LDA run on Zr₂InC MAX phase, Al substitutional on In, 25% Al substitution finished: D(E) averaged from about 0.4 eV below to about 0.4 eV above E_F = 0.357 states/eV per atom